rutile (O₂Ti), rhenium substituting for titanium, spin state with total moment 1 μB for defect charge +2 and 2 μB for defect charge +1, metastable form of the defect at charge +1; HISS + one-dimensional multiphonon theory with HSE06 coupling (remark: depends on the cell's size; other routes probably dominate; depends on where the coupling is taken; such values missed their lab check badly, and real capture can be far faster); electron capture cross section by direct multiphonon emission at 300 K for the defect in charge state +2 1.1e-19 cm²
wurtzite AlN [P63mc], Y on Al's site, net spin 1 μB at charge +1 and 0 μB at charge 0; HISS + one-dimensional multiphonon theory with HSE06 coupling (remark: such values missed their lab check badly, and real capture can be far faster); direct multiphonon hole capture cross-section at 300 K, charge state 0 3.5e-16 cm²
monoclinic GaInO₄Zn [P2/m], indium vacancy adjacent to a gallium antisite on the zinc site, with an ordered cation distribution, In sublattice site surrounded by 6 O at 2.19 Å on average, net spin moment 1 μB when the charge is -1 and 0 μB when it is -2; HISS + one-dimensional multiphonon theory with HSE06 coupling (remark: from an extrapolated curve; near or past the s-wave limit, so it only shows fast capture; such values missed their lab check badly, and real capture can be far faster); direct multiphonon hole capture cross-section at 300 K, charge state -2 3e-14 cm²
monoclinic HfO₂ [P2₁/c], oxygen vacancy adjacent to carbon substituting for oxygen, 4-fold Hf-coordinated O site (mean distance 2.20 Å) and 3-fold Hf-coordinated O site (mean distance 2.08 Å), total magnetic moment 1 μB for q = +1 and 0 μB for q = 0; r2SCAN + one-dimensional multiphonon theory with HSE06 coupling (remark: one charge is never the lowest (negative U); the host also self-traps holes; such values missed their lab check badly, and real capture can be far faster); direct multiphonon hole capture cross-section at 300 K, charge state 0 1e-17 cm²
beta-Ga₂O₃, selenium substituting for oxygen, O sublattice position coordinated by 3 Ga atoms, mean separation 1.91 Å, total spin magnetization 1 μB (charge state +3), 0 μB (charge state +2); DD-r2SCAN + one-dimensional multiphonon theory with HSE06 coupling (remark: one charge is never the lowest (negative U); the host also self-traps holes; the repulsion is overstated; such values missed their lab check badly, and real capture can be far faster); direct multiphonon hole capture cross-section at 300 K, charge state +2 1e-23 cm²
beta-N₄Si₃, carbon substituting for silicon adjacent to carbon substituting for silicon, spin state with total moment 0 μB for defect charge -2 and 1 μB for defect charge -3, metastable form of the defect at charge -2; DD-r2SCAN + one-dimensional multiphonon theory with HSE06 coupling (remark: it has rearranged away from the named sites; one charge is never the lowest (negative U); the carrier changes its orbital on the way; one vibration describes it poorly; from an extrapolated curve; the repulsion is overstated; such values missed their lab check badly, and real capture can be far faster); electron capture cross section by direct multiphonon emission at 300 K for the defect in charge state -2 3e-20 cm²
alpha-Al₂O₃, iron interstitial defect, total magnetic moment 1 μB for q = -1 and 2 μB for q = -2; DD-r2SCAN + one-dimensional multiphonon theory with HSE06 coupling (remark: one charge is never the lowest (negative U); the spin is unsure; a lower electronic state was found; the carrier changes its orbital on the way; one vibration describes it poorly; from an extrapolated curve; such values missed their lab check badly, and real capture can be far faster); electron capture cross section by direct multiphonon emission at 300 K for the defect in charge state -1 4.6e-17 cm²
GaN, tantalum interstitial defect, spin state with total moment 1 μB for defect charge +4 and 0 μB for defect charge +3, metastable form of the defect at charge +4; DD-r2SCAN + one-dimensional multiphonon theory with HSE06 coupling (remark: the same atoms are lower as another defect; an unsure charge correction; from an extrapolated curve; other routes probably dominate; such values missed their lab check badly, and real capture can be far faster); electron capture cross section by direct multiphonon emission at 300 K for the defect in charge state +4 7.4e-24 cm²
4H-CSi [P6₃mc], fluorine interstitial defect adjacent to a carbon antisite on the silicon site, at the h site of Si, total magnetic moment 1 μ_B for q = 0 and 0 μ_B for q = -1, metastable configuration for q = -1; HISS + one-dimensional multiphonon theory with HSE06 coupling (remark: one charge is never the lowest (negative U); the pair isn't bound at some charges; from an extrapolated curve; other routes probably dominate; such values missed their lab check badly, and real capture can be far faster); direct multiphonon hole capture cross-section at 300 K, charge state -1 2.3e-23 cm²